Within GGA-PBEsol, the (11-20) surface of PtCu3 (space group R-3m) (6.6 Å film) is found to have a WF of 4.7 eV.

Within rSCAN, B₅P₂AsBi₂ (space group P1, no. 1) is found to have an effective mass of electrons of 0.27 mₑ.

Pt₃Ru₄(110) (space group I4/mmm, no. 139) (slab thickness = 9.5 Å) was studied in BEEF-vdW, where its electronic DOS in a window of about ±0.2 eV centered on the Fermi energy equals 1.154 states/eV per atom.

As substituting for P (site 3 of 3) in In7NP6 (space group Cm) (1 in 12) was studied in HSE06, where its substitution energy E_sub equals 0.0 eV.